amorphous InGaZnO4 (quenching rate = 3 K/ps) with one O atom replaced by F, Ga–O bond distances of 1.89, 1.89 and 1.92 Å at this oxygen site before the defect is introduced by HSE06 (relaxed in HSE06) (remark: a learned potential made the glass; not checked against measurements; one site in one model; includes a lasting rearrangement of the glass) => reaction energy of filling the O vacancy (negative if favourable) (from ½F2, charge 0 when empty and +1 when filled, Fermi level at the conduction band minimum) -4.64 eV, reaction energy of filling the O vacancy (negative if favourable) (from ½F2, charge +2 when empty and +1 when filled, Fermi level at the conduction band minimum) -3.15 eV